{"formula": "gaseous Fe(iPr-amd)2", "case": "name: bis(N,N'-diisopropylacetamidinato)iron", "xc": "ωB97M-V//ωB97X-D3(BJ)", "remark": "more diffuse functions might bind the anion more; the ion is at best metastable", "Fe 3d share of the extra electron's orbital in the relaxed anion [%]": 77, "Fe 4s share of the extra electron's orbital in the relaxed anion [%]": 16, "root-mean-square radius of the extra electron's orbital in the relaxed anion [Å]": 1.5}